gas-phase reaction Si(OH)(OMe)3 → Si(OH)(OMe)2 + OMe; PBE0-D3(BJ) (remark: not checked against measurements); bond dissociation enthalpy at 298 K: 486.0 kJ mol⁻¹; ΔS(298 K, 1 bar) for the reaction: 182 J/(mol K)
OH-terminated amorphous SiO2 (4.1 OH nm⁻²), MoO2Cl2 adsorbed on a full inhibitor layer of 1,2,4-triazole (bound by triazole + OH* → C2H2N3* + H2O; 3.4 per nm²), less one molecule per cell,, in-plane cell area 1.45 nm², pressure of the gas 10 Pa; transition-state theory on r2SCAN+rVV10 (remark: not checked against measurements; one patch of a glass that a learned potential made; the slab has a lower form; with estimated vibrations); log10 of the equilibrium fractional coverage of the molecular (non-dissociated) precursor state at 400 °C, ignoring its reactions: -5.3
polar orthorhombic (Pca21) HfO2, (101) film at -3% biaxial strain, single domain, axis 1 the long one and 3 along the polarization as counted from fluorite; GGA-PBEsol (remark: not checked against measurements); elastic tensor component C11: 444 GPa; elastic tensor component C22: 387 GPa; elastic tensor component C33: 394 GPa; elastic tensor component C23: 142 GPa; elastic tensor component C13: 142 GPa; elastic tensor component C12: 198 GPa
reaction Ni(CH2CHCH)(Cp)* → Ni(Cp)* + CH2CHCH* on Ni(111); RPBE//rev-vdW-DF2; reaction barrier measured from the adsorbed reactant: 0.19 eV
a shorted capacitor of wurtzite AlN (0001) between CoSi2(110) electrodes, 8 cation planes thick, fluorite-type CoSi2 strained to fit the film, abrupt single-domain model; PBEsol with a finer k-mesh on r2SCAN+rVV10 geometries (remark: the same calculation in r2SCAN+rVV10 missed its lab check; includes any change in the interface's bonding); Φ_n(P away from electrode) − Φ_n(P toward electrode): -1.02 eV
the gas-phase reaction P(iBu)3 → PH(iBu)2 + Me2C=CH2; ωB97M-V//PBE0-D3(BJ) (remark: not checked against measurements); reaction enthalpy change, ΔH_rxn (298 K): 96.9 kJ mol⁻¹; G(products) − G(reactants) at 298 K and 1 bar: 41 kJ mol⁻¹; G(products) − G(reactants) at 500 K and 1 bar: 0.0 kJ mol⁻¹; G(products) − G(reactants) at 700 K and 1 bar: -41 kJ mol⁻¹
I2 stacking fault on (0 0 0 1) with displacement vector 1/3[1 0 -1 0] in hcp Ru; r²SCAN; area-normalized excess volume: 0.08 angstrom; minimum Ru-Ru distance: 2.63 angstrom
reaction SiH2OC(CH3)(CHC(CH3)(O))* → SiHOC(CH3)(CHC(CH3)(O))* + H* on Sc/Si-terminated ScSi(010) (axes c < a < b); harmonic transition-state theory on rev-vdW-DF2 (remark: this method missed its lab check on barriers; the program warned about an electronic state; the barrier may be too low, as DFT didn't follow the whole path); log10 k_f(200 °C) in s⁻¹: 9.2; log10 k_f(300 °C) in s⁻¹: 9.8; log10 k_f(400 °C) in s⁻¹: 10.2; log10(k_rev/s⁻¹) at 300 °C, per site at unit coverages: 7.1
CH3F on the Si-terminated (111) surface of CoSi2; optB88-vdW//rev-vdW-DF2 (remark: the same calculation in rev-vdW-DF2 missed its lab check on binding energies); harmonic Gibbs free energy of adsorption at 10 Pa and 200 °C: 0.73 eV; harmonic Gibbs free energy of adsorption at 10 Pa and 300 °C: 0.91 eV; harmonic Gibbs free energy of adsorption at 10 Pa and 400 °C: 1.09 eV
the gas-phase dissociative electron attachment e⁻ + SiHCl → SiH⁻ + Cl; B2GP-PLYP-D3(BJ)//ωB97X-D3(BJ) (remark: not checked against measurements); thermochemical onset at 0 K: 3.21 eV
Au in Fm-3m, #225, pure shear stress on the (001) plane in the [100] direction; r²SCAN; lowest Christoffel eigenvalue ρv² over all propagation directions at 5.2% shear strain: 1.6 GPa
the aqueous equilibrium [TiO(H2O)5]²⁺ + NH3 ⇌ [TiO(NH3)(H2O)4]²⁺ + H2O; r2SCAN-D4/SMD//B3LYP-D4 with 12 explicit outer waters (remark: not checked against measurements, and ωB97M-V/SMD's mean absolute error on binding constants is 1.8 log units); base-10 logarithm of the equilibrium constant at 25 °C: 6.2